Simulation summary

MgZnSi2O6 (R3) by HSE03 => theoretical Eg (direct) 6.098 eV
SrC2N2S2 (C2/c), biaxial ε∥ = -1%, (001) plane by HSE06@PBE => theoretical Eg (direct) 5.066 eV
InGaO3 (R-3), biaxial ε∥ = -1%, (0001) plane by HSE06@PBE => theoretical Eg (direct) 3.240 eV [experimental value: unstrained InGaO3 (β-Ga2O3 type, C2/m): band gap = 3.3 eV (approximate)]
Ga2AlP2As (P3m1), -1% strain applied along the [1-100] axis by HSE06@PBE => theoretical Eg (direct) 2.326 eV
TiSiC2 (P3m1), biaxial ε∥ = -2.4%, (0001) plane by LDA => theoretical Eg (direct) 0.761 eV
GaAlSb2 (P3m1) by HSE06@PBE => theoretical Eg (direct) 0.729 eV
P2SeS2, freestanding sheet, cell parameters taken from As2SeS2 by GGA-PBE => theoretical Eg (direct) 2.256 eV
Si3Ge2Sn (P3m1), biaxial ε∥ = +3.6%, (0001) plane by PBEsol0 => theoretical Eg (direct) 0.819 eV